Formula & System & Functional & Remark & Bader charge of C (ground state) [e] & Bader charge of C (with the core hole, counting its charge) [e] & Adsorbate's gain of Bader electrons with the core hole (which overstates the charge transfer) & Range of the initial-state C 1s shifts over the like atoms (highest less lowest) [eV] \\
\hline
(101) surface of α-cristobalite SiO$_2$ with a single-silanol density of 4.9 nm⁻² & C atom (in C4H15HfN2O3Si; bonded to 3 H and N; C-N 1.47 Å; one of 3 alike) of the adsorbed product of the step Hf-O-H* + SiH(NMe2)3 → Hf-O-SiH(NMe2)2* + HNMe2 (earlier: HfCl4 binds at O-H and loses Cl as HCl, then H2O replaces the grafted group's Cl with OH, releasing HCl (three times)), θ = 0.61 nm⁻² & r2SCAN on r2SCAN+rVV10 geometries & the product may have lower forms & 0.30 & -0.79 & 0.10 & 0.22 \\